DFT (r2SCAN) predicts that tetragonal BaPb3Al2Ta2O12 (space group I4mm) (remark: doubtful) has a CBM effective mass of 0.45 mₑ.

DFT (PBE) gives rhombohedral Mg2TiSiO6 (space group R3) (ε_[1-100] = -3%, uniaxial) a CBM effective mass of 2.23 mₑ.

DFT (r2SCAN) predicts that rhombohedral LaLuAl2O6 (space group R32) has a CBM effective mass of 1.45 mₑ.

revPBE+D3(BJ) predicts that tetragonal Li4NH (space group I41/a) (+2% biaxial strain parallel to (100)) has a CBM effective mass of 0.60 mₑ.

r²SCAN+D3(BJ) predicts that Zn4TeSe3 (space group P-43m) (at 4 GPa) has a CBM effective mass of 0.15 mₑ.

DFT (PBEsol) predicts that brownmillerite Ba2In2O5 (ε_[100] = -2.25%, uniaxial) has a CBM effective mass of 0.26 mₑ.

DFT (PBEsol) predicts that orthorhombic Sn2HfTiO6 (space group Amm2) (ε_[001] = +1.2%, uniaxial) has a CBM effective mass of 0.98 mₑ.

DFT (PBE) predicts that Mg3ZnGe2Si2N8 (space group P1) has a CBM effective mass of 0.27 mₑ.

DFT (PBEsol) gives MgZnO2 (space group P3m1) (on the lattice of CdZnO2) a CBM effective mass of 0.21 mₑ.

DFT (PBEsol) gives orthorhombic RbKAl2Cl8 (space group Cmmm) a CBM effective mass of 0.48 mₑ.

optB88-vdW gives trigonal SnGeSi2O8 (space group P3) (at a pressure of 4 GPa) a CBM effective mass of 0.71 mₑ.

DFT (PBEsol) gives orthorhombic HfWO5 (space group Pmn21) a CBM effective mass of 0.74 mₑ.

DFT (PBEsol) predicts that triclinic PbGe5Si10 (space group P1) (remark: doubtful: the gap is so narrow that the bands may be inverted) has a CBM effective mass of 0.33 mₑ.

DFT (PBEsol) gives HfZrO4 (space group Pc) (+0.75% uniaxial strain along [001]) a CBM effective mass of 1.46 mₑ.

DFT (r2SCAN) predicts that an atomically thin sheet of Bi3SbTe6 (biaxially strained in plane by +1.6%) has a CBM effective mass of 0.10 mₑ.

vdW-DF predicts that trigonal MgZn5O6 (space group P3m1) (remark: doubtful: the differences between the cells may be largely numerical noise or rounding) has a CBM effective mass of 0.22 mₑ.

DFT (PBEsol) gives rhombohedral Mg2TiSnO6 (space group R3) (-3.6% biaxial strain parallel to (10-10)) a CBM effective mass of 0.80 mₑ.

DFT (PBE) gives TaVO5 (space group P21/m) (-1.2% biaxial strain in the (001) plane) a CBM effective mass of 2.30 mₑ.

rev-vdW-DF2 gives monoclinic ordered Sn0.625Ge0.375O (space group Cm) a CBM effective mass of 0.38 mₑ.

DFT (PBEsol) predicts that HfZr2O6 (space group P-3m1) (at 2 GPa) has a CBM effective mass of 0.81 mₑ.

DFT (PBE) predicts that an atomically thin sheet of ordered W0.5Mo0.5S2 (biaxially strained in plane by +1.5%) has a CBM effective mass of 0.37 mₑ.

mBJ predicts that In5GaAs6 (space group P31m) has a CBM effective mass of 0.05 mₑ.

PBEsol+D3 gives BeZn3S4 (space group P3m1) (+1% biaxial strain in the (11-20) plane) a CBM effective mass of 0.20 mₑ.

DFT (PBE) gives ScGaN2 (space group P3m1) (+3.6% shear strain between [11-20] and [0001]) a CBM effective mass of 0.27 mₑ.

DFT (PBEsol) predicts that trigonal YLuO3 (space group P3m1) has a CBM effective mass of 0.80 mₑ.

DFT (r2SCAN) predicts that tetragonal AgGaTe2 (space group I-42d) has a CBM effective mass of 0.08 mₑ.

DFT (PBE) predicts that orthorhombic InGa2P3 (space group Cmc21) has a CBM effective mass of 0.08 mₑ.

DFT (PBEsol) gives orthorhombic HgZn3Se2Te2 (space group Pmm2) (+1.5% [100] uniaxial strain, lateral dimensions fixed) (remark: doubtful: the gap is so narrow that the bands may be inverted) a CBM effective mass of 0.04 mₑ.

DFT-LDA predicts that cubic BaCl2 (space group Fm-3m) (+1.5% uniaxial strain along [001], other dimensions held) (remark: doubtful) has a CBM effective mass of 0.39 mₑ.

DFT (PBEsol) gives YScInN3 (space group Cm) a CBM effective mass of 0.31 mₑ.

GFN1-xTB (tight binding) predicts that SnGe4Si7 (space group Cm) (+1.5% uniaxial strain along [010]) (remark: doubtful: the gap is so narrow that the bands may be inverted) has a CBM effective mass of 0.33 mₑ.

DFT (r2SCAN) gives LuScSi2O7 (space group C2) (+1.8% shear strain between [010] and [001]) a CBM effective mass of 2.19 mₑ.